First-principles data

Q: What does PET-OMat-S (machine-learned potential) give for MgY2Ni4Si3 (space group P-4m2)?
A: The volume is 15.6 Å³/atom.

Task: estimate the SevenNet-0+D3(BJ) (machine-learned potential) result for Ca2ZnO3 (space group P-3m1).
Answer: elastic constant C44 46.37 GPa, Poisson's ratio (Hill average) 0.365, longitudinal speed of sound in a polycrystal 6.347 km/s, transverse speed of sound in a polycrystal 2.924 km/s and elastic Debye temperature 425.0 K